When Pd3Al [P6_3/mmc, hexagonal] (using the Ag3Al cell parameters) is calculated with DFT-PBEsol, the density of states within about 0.2 eV of the Fermi level is 0.906 states/eV per atom.

When Pd2Cu2InSn [I4mm, tetragonal] (-0.8% equibiaxial strain in (110)) is calculated with DFT-r2SCAN, the density of states within about 0.2 eV of the Fermi level is 0.396 states/eV per atom, the energy relative to the unstrained cell is 1.470 meV/atom and the mean in-plane stress, positive in tension is -1.568 GPa.

When TiTaCSi [Pmm2] (on the lattice of TiVCSi) is calculated with DFT-PBEsol, the density of states within about 0.2 eV of the Fermi level is 0.586 states/eV per atom.

When MnGaGe [P4/nmm, tetragonal] (sheared by +2.25% between the [110] and [001] axes) is calculated with DFT-r2SCAN, the density of states within about 0.2 eV of the Fermi level is 0.507 states/eV per atom, the spin polarisation near the Fermi level is -24.15 %, the largest spin moment on one atom is 3.315 μB, the energy relative to the unstrained cell is 1.567 meV/atom and the shear stress is 1.407 GPa. In the lab, unstrained MnGaGe (Cu2Sb type, P4/nmm) shows an ordered moment of 1.66 μB (for Mn, M(I) site).